Computed values

Within PBEsol on HSE06 geometries, a C vacancy with 3 N in place of 3 Si beside it (charge -3; 3.8 Å into the 4H-SiC from the interface at the Si face (0001) of 4H-SiC; nearest its centre are N at 0.9 Å, C at 2.0 Å and Si at 2.0 Å) in a stack of SiO$_{2}$ on the {0001} faces of 4H-SiC (remark: atoms' shifts narrowly missed their lab check; one small model of the interface; includes a wider rearrangement of the stack; atoms move off their sites) is found to have a defect-induced C 1s BE shift in the initial-state approximation (one atom, 2.0 Å from the defect center) of 2.24 eV, a defect-induced Si 2p BE shift in the initial-state approximation (one atom, 2.0 Å from the defect center) of -1.04 eV, a defect-induced C 1s BE shift in the initial-state approximation (one atom, 2.9 Å from the defect center) of -0.26 eV, a defect-induced initial-state C 1s binding-energy shift for one atom 3.1 Å from the defect center (lower-valued of 2 site types at that distance) of -0.05 eV, an initial-state ΔBE(C 1s) due to the defect (single atom, higher ΔBE of 2 site types 3.1 Å from defect center) of 0.28 eV and a defect-induced C 1s BE shift in the initial-state approximation (one atom, 3.2 Å from the defect center) of -0.25 eV.